crystal; system; functional; remark; result
trigonal Te; substitutional oxygen impurity (O_Te); HSE06; "an unsure finite-size correction; a charge may not be stable; spin-orbit coupling matters here, and is left out; this method missed its lab check"; E_CBM - E(0/2-) 0.11 eV
H_i in amorphous SnO2; 156-atom sample no. 1; r2SCAN; "a learned potential made the glass; not checked against measurements; the RPA puts such levels lower in energy; the trap may ionise in a larger cell"; E_C − ε(+1/-1) with each charge state at its lowest-energy site -0.77 eV